Calculated properties

Measurements on unstrained Al4C3 (R-3m) find a band gap of 3.0 eV (approximate value). At the PBEsol+D3 level, rhombohedral aluminum carbide (#166) (+0.75% isotropic strain within the (112̄0) plane) shows a theoretical Eg of 1.14 eV.

According to HSE06 hybrid DFT, Ir₂CoAl₃ (#164) has a theoretical Eg of 0.00 eV.